DFT results

Crystal	System	Theory	Remark	Theoretical gap of the thin slab with its surface states (before the step) [eV]	Highest occupied level of the slab (before the step, relative to vacuum) [eV]	Lowest unoccupied level of the slab (before the step, relative to vacuum) [eV]	Theoretical gap of the thin slab with its surface states (at the transition state) [eV]	Theoretical gap of the thin slab with its surface states (after the step, with any gaseous product gone) [eV]	Highest occupied level of the slab (after the step, with any gaseous product gone, relative to vacuum) [eV]
Si(100)-(2×1), with one F on each dimer atom	etch step (*Si)2(*SiF)SiF + H2O(g) → (*Si)2(*SiF)Si(OH) + HF(g) (H2O replacing F), 1.18 nm² cell	HSE06-D3(BJ)//r²SCAN+rVV10	its k-points omit Γ, so the gap may be too wide	1.88	-7.12	-5.24	1.88	1.88	-6.76